CoBaN3 (010) surface (C2/m), CoBaN3-terminated, with CoBaN3 beneath, from the bulk band edges by DFT-r2SCAN → ionisation energy 2.78 eV
Na2SO4·8H2O (111) surface (P-1), terminated by half a plane of O2H2, with NaH2 beneath, from the bulk band edges by DFT-HSE06 → ionisation energy 8.23 eV